Compound	Case	Method	Remark	Harmonic wavenumber [cm-1]
α-cristobalite SiO2(101) with a single-silanol density of 4.9 nm⁻²	band of the symmetric Si-Cl stretch of Cl bonded to Si (one mode per cell) at the reacting site after the step O-SiMe3* + SiCl4 → O-SiCl3* + SiMe3Cl (earlier: SiMe3(NMe2) binds at O-H and loses NMe2 as HNMe2), cell area 1.6 nm²	rev-vdW-DF2	such values missed their lab check in r2SCAN+rVV10; the product may have lower forms; less sure, as it couples to atoms that were held	436
β-Si3N4(0001) with 6.0 NH2/nm² and 6.0 NH/nm²	band of the Mo-N stretch of N bonded to Mo and Si (mixed with the Si-N stretch of N bonded to Mo and Si; twist of NH2 bonded to two Si; one mode per cell) at the reacting site before the step N-MoCl4* + NH3 → N-MoCl3(NH2)* + HCl (earlier: MoCl5 binds at N-H and loses Cl as HCl; one surface proton had also moved), cell area 1.5 nm²	PBEsol	such values missed their lab check in r2SCAN+rVV10	1058